Calculated properties

With r2SCAN, we obtain for monoclinic O<sub>6</sub>RhSbSr<sub>2</sub> [P2<sub>1</sub>/c, monoclinic] a high-frequency dielectric constant ε<sub>∞</sub> of 6.38, an ionic permittivity of 8.70, an optical index n of 2.53, an optical anisotropy Δn of 0.031, a normal-incidence reflectance below the band gap of 0.187 and an electronic polarizability of 19.3 Å³ per formula unit.